amorphous InGaZnO4 (cooled at 270 K/ps), O atom (bonded to 2 In and 2 Zn; 3.65 Å from the defect) at interstitial H (charge +1; as a hydroxyl; nearest metals In at 2.7 Å, Zn at 2.8 Å, In at 2.8 Å, In at 3.1 Å and In at 3.1 Å) by r2SCAN (remark: such values missed their lab check; a learned potential made the glass; includes a lasting rearrangement of the glass; the sign means little, as η is near 1) → ¹⁷O NMR quadrupolar coupling parameter C_Q 3.62 MHz, EFG asymmetry parameter η 1